Simulation summary

Within GGA-PBE, ordered W<sub>0.5</sub>Mo<sub>0.5</sub>SSe (space group P-6m2, No. 187) (remark: doubtful: it includes the strain energy of another functional's geometry) is found to have a ΔE<sub>f</sub> of -0.71 eV per atom.

Within GGA-PBEsol, a two-dimensional crystal of TaWMoS<sub>6</sub> (biaxial in-plane strain ε = +1.2%) is found to have an E<sub>vac</sub> − E<sub>F</sub> of 5.80 eV.

Within PET-OMat-S (machine-learned potential), RhAuPb4 (space group I422) (remark: without LO-TO splitting) is found to have a highest-frequency Γ mode without LO–TO splitting of 131 cm-1.

Rb2MgC2O6 (space group R-3m) was studied in GGA-PBEsol, where its static ε<sub>r</sub> equals 6.7.

Within PBEsol+D3(BJ), Sr<sub>3</sub>O<sub>2</sub>Se (space group P-3m1, No. 164) is found to have a hole effective mass m<sub>h</sub>* harmonically averaged over directions of 0.554 m_e.

Within PET-OMAD-S (machine-learned potential), GaAl<sub>6</sub>BAs<sub>8</sub> (space group P-42m, No. 111) is found to have a G<sub>H</sub> of 42.44 GPa, an aggregate Young's modulus Y (VRH) of 106.5 GPa, a c<sub>11</sub> of 111.8 GPa, a c<sub>12</sub> of 54.69 GPa, a c<sub>13</sub> of 51.29 GPa and a c<sub>33</sub> of 111.7 GPa.

KNaFeF4 (space group I4mm) (+2% uniaxial strain along [001]) was studied in LDA, where its net magnetization equals 0.00 μ_B/atom.

Within PET-OMAD-S+D3(BJ) (machine-learned potential), Zr<sub>3</sub>Si<sub>3</sub>N<sub>8</sub> (space group C2, No. 5) (at a pressure of 4 GPa) is found to have a cell volume per atom of 11.3 Å^3/atom.

ZrAl<sub>4</sub>Nb<sub>3</sub>N<sub>8</sub> (space group R3m, No. 160) (at a pressure of 10 GPa) was studied in CHGNet 0.3.0 (machine-learned potential), where its cell volume per atom equals 9.5 Å^3/atom.

Within GGA-PBEsol, β-tridymite silica ((0001) biaxial strain, ε = +1%) is found to have a m<sub>e</sub>* of 0.58 m_e. Experiment gives SiO2 (amorphous) an electron mass of 0.5 m_e (film, tunnelling effective mass, thermally grown thin oxide, Fowler-Nordheim tunnelling).

Within PBE+D3(BJ), Ta<sub>2</sub>WS<sub>6</sub> (space group Cm, No. 8) ((001) biaxial strain, ε<sub>∥</sub> = +2.25%, ε<sub>⊥</sub> = 0) is found to have a density of electronic states g(E) within roughly 0.2 eV on either side of the Fermi level of 0.548 states/eV per atom, an elastic strain energy of 14.60 meV atom⁻¹ and a mean in-plane stress σ<sub>∥</sub> (positive = tensile) of 5.734 GPa.

Within LDA, ordered Hf<sub>0.4</sub>Zr<sub>0.2</sub>Ti<sub>0.4</sub>N (space group I4/mmm, No. 139) ((001) biaxial strain, ε = +1.5%) is found to have a density of electronic states g(E) within roughly 0.2 eV on either side of the Fermi level of 0.408 states/eV per atom.